First-principles data

Compound & Symmetry & Theory & G [GPa] & Young's modulus [GPa] & ν & Density [g/cm^3] & Bulk modulus of elasticity [GPa] & Elastic anisotropy index Aᵁ \\
\hline
Ta$_{3}$Al$_{2}$N & P4$_{1}$32 & r2SCAN & 132 & 332 & 0.26 & 11.8 & 227 & 0.05 \\